Computed values

[transition-state theory on rev-vdW-DF2//r2SCAN+rVV10] chlorine-covered germanium (001) 2×1 surface, reaction Si2H6(g) + Cl* → SiH3* + SiH3Cl(g) (exchange with a surface group; the two bonds swap partners) at a surface Ge atom, surface supercell of 2.56 nm² (remark: not checked against measurements): base-10 logarithm of the per-site rate (s⁻¹, per free site) of barrier crossing from the gas at 1 Torr and 300 °C = -13.0, base-10 logarithm of the per-site rate (s⁻¹, per free site) of barrier crossing from the gas at 1 Torr and 400 °C = -10.8, base-10 logarithm of the per-site rate (s⁻¹, per free site) of barrier crossing from the gas at 1 Torr and 500 °C = -9.1, log₁₀ of the first-order rate constant for reaction from the adsorbed state, in s⁻¹, at 300 °C = -4.4, log₁₀ of the first-order rate constant for reaction from the adsorbed state, in s⁻¹, at 400 °C = -2.1
[transition-state theory on HSE06-D3(BJ)//r2SCAN+rVV10] α-cristobalite SiO2(101) with a single-silanol density of 4.9 nm⁻², reaction O-BF2* + H2O → O-BF(OH)* + HF (co-reactant's ligand exchange; following O-H* + BF3 → O-BF2* + HF; the grafted B is bonded to one O of the surface), simulation cell of area 1.63 nm² (remark: r2SCAN+rVV10 missed its lab check on barriers; the products lie above the transition state): log10 reaction rate (s⁻¹ per free site, from the gas, 1 Torr, 100 °C) = 1.9, log10 reaction rate (s⁻¹ per free site, from the gas, 1 Torr, 200 °C) = 1.5, log10 reaction rate (s⁻¹ per free site, from the gas, 1 Torr, 300 °C) = 1.3, log10 reaction rate (s⁻¹ per free site, from the gas, 1 Torr, 400 °C) = 1.2, log10 of the first-order rate constant in s⁻¹ for barrier crossing from the adsorbed state at 100 °C = 2.7, log10 of the first-order rate constant in s⁻¹ for barrier crossing from the adsorbed state at 200 °C = 4.8
[transition-state theory on RPBE//r2SCAN+rVV10] fluorinated (111)-oriented slab of bixbyite Y2O3 with 3.1 × 10¹⁴ fluorine atoms per cm², ligand transfer F* + SiHCl(CH3)2 → Cl* + SiHF(CH3)2, which hands Cl to a top Y atom (originally bonded to 3 O and 3 F), cell area 1.94 nm² (remark: r2SCAN+rVV10 missed its lab check on barriers): log10 of the rate per empty site in s⁻¹ for gas-phase reactant at 1 Torr crossing the barrier at 150 °C = -16.7, log10 of the rate per empty site in s⁻¹ for gas-phase reactant at 1 Torr crossing the barrier at 250 °C = -13.4, log10 of the rate per empty site in s⁻¹ for gas-phase reactant at 1 Torr crossing the barrier at 350 °C = -11.1
[transition-state theory on r2SCAN+rVV10] unpassivated AlN(10-10) surface, etch step CF4(g) → CF2 (on 1 N) + 2 F (each on 1 Al), with the surface's Al-N formed, and Al-N parted (CF4 breaking its C-F bond), in-plane cell area of 0.93 nm² (remark: not checked against measurements; a lower path may exist; crowded by its periodic images): log10 reaction rate (s⁻¹ per free site, from gas, 1 Torr, 25 °C) = -8.1, log10 reaction rate (s⁻¹ per free site, from gas, 1 Torr, 250 °C) = -3.1, log10 reaction rate (s⁻¹ per free site, from gas, 1 Torr, 600 °C) = -0.2, base-10 logarithm of the first-order rate constant in s⁻¹ for reaction of the adsorbed reactant at 25 °C = -3.6, base-10 logarithm of the first-order rate constant in s⁻¹ for reaction of the adsorbed reactant at 250 °C = 3.7, base-10 logarithm of the first-order rate constant in s⁻¹ for reaction of the adsorbed reactant at 600 °C = 7.7